Simulation summary

r2SCAN+U predicts that monoclinic NpAcO4 (C2/c) has a mean Bader charge on actinium atoms of 2.32 e, a mean Bader charge on neptunium atoms of 2.69 e and a mean Bader charge on oxygen atoms of -1.25 e.

r²SCAN predicts that tetragonal ZnRuGe4 (I4/mcm) has a Ru-4d N(E_F) per eV per Ru atom of 0.19, a Zn-3d N(E_F) per eV per Zn atom of 0.002, a Ge-4s N(E_F) per eV per Ge atom of 0.039 and a Ge-4p N(E_F) per eV per Ge atom of 0.072.

r2SCAN shifted to the HSE06 gap gives orthorhombic CsGeF5 (Imma) a refractive index for 589 nm light polarised parallel to the a-axis of 1.43, a real part of the refractive index for E ∥ b at 589 nm of 1.42 and a n_c(589 nm) of 1.42.

r2SCAN+SOC predicts that CsRb3Au2P2 (Pm) has a valence-band spin splitting of 0.00 meV, a conduction-electron spin splitting of 6 meV and a k-linear conduction-band spin-splitting coefficient of 0.30 eV Å.

r²SCAN gives orthorhombic Pd4Hf2ScSi4 (Immm) an absorption cross section per unit volume of a small sphere in water from 400 to 700 nm of 13 μm²/μm³ and an absorption cross section per unit volume of a small sphere in water from 700 to 1350 nm of 4.6 μm²/μm³.

r2SCAN+rVV10 gives HgInCl (I4/mmm) a resistivity × MFP, worst axis of 351 ×10⁻¹⁶ Ω m².

r2SCAN+SOC predicts that triclinic (C12H14N2)Br2 (P-1) has a r2SCAN E_g w/ SOC of 2.32 eV.

r²SCAN predicts that tetragonal In13Mg3 (P4/mmm) has a single-crystal elastic constant C11 of 57.5 GPa, a single-crystal elastic constant C12 of 35.8 GPa, a single-crystal elastic constant C13 of 40.4 GPa, a single-crystal elastic constant C33 of 50.2 GPa, a single-crystal elastic constant C44 of 7.5 GPa and a single-crystal elastic constant C66 of 10.7 GPa.